Computed values

BiCl [C2/m]
functional: r2SCAN+rVV10
conduction-band density of states effective mass: 0.51 m_e
effective electron mass mn* in the direction of lowest mass: 0.14 m_e
effective electron mass mn* in the direction of largest mass: 2.98 m_e
CB to CB+1 separation ΔE at the CBM k-point: 0.55 eV
m*_DOS,h: 0.53 m_e
mh* along the lightest direction: 0.21 m_e

SrAlSi [No. 187]
functional: rev-vdW-DF2
ΔHf: -0.4 eV/atom

TlAsTe2 [No. 9]
functional: DFT (r2SCAN)
ΔHf: -0.1 eV/atom

Li2NiF6 [No. 162], temperature: 300
functional: Boltzmann equation in r2SCAN+U
r2SCAN direction-averaged lattice thermal conductivity κL at 300 K: 3.14 W/m·K

PmCuOSe [No. 129]
functional: DFT (r2SCAN)
volume per atom: 17 Å^3/atom

TlAsS4 [No. 30]
functional: rev-vdW-DF2
volume per atom: 23 Å^3/atom

Cs2LiBiCl6 [No. 225]
functional: DD-RSH-CAM with spin-orbit coupling
calculated smallest vertical gap relative to the band gap Eg, both from DD-RSH-CAM: 0.54 eV

LiF2 [No. 12]
functional: hybrid DFT (HSE06)
calculated lowest direct bandgap: 4.89 eV